{"formula": "γ-brass Au5Cd8", "case": "zinc-for-gold substitution (13-fold site), 1 out of 10", "xc": "PBE", "remark": "doubtful", "substitutional energy [eV]": 0.24}
{"formula": "SrSi2", "sg": "P4_332, No. 212", "case": "germanium-for-silicon substitution, 1 out of 16", "xc": "PBEsol", "substitutional energy [eV]": -0.07}